First-principles data

low-density amorphous structure of InGaZnO$_{4}$ at 4.75 grams per cubic centimetre, In atom (bonded to 4 O; 3.81 Å from the defect) at interstitial H (charge +1; as a hydroxyl; nearest metals Ga at 2.4 Å, In at 2.7 Å, Zn at 2.9 Å, In at 2.9 Å and Zn at 3.2 Å)
functional: LAK on r2SCAN geometries
remark: such values missed their lab check, which had only other elements; a learned potential made the glass
¹¹⁵In NQCC (C_Q): -329 MHz